Compound; System; Method; Remark; Isotropic hyperfine parameter a(⁶⁹Ga) [MHz]; Anisotropic part (A∥ − a_iso)/2 of the ⁶⁹Ga hyperfine interaction [MHz]
GaN; B replacing Ga neighboring Al replacing Ga, charge +1, spin 1/2, about Cs symmetry, nucleus: Ga with 4 N at 1.93 to 2.05 Å, 5.21 Å from the atom with the most spin; PBEsol on HSE06 geometries; the isotropic part lacks core polarization; -10.9; 1.32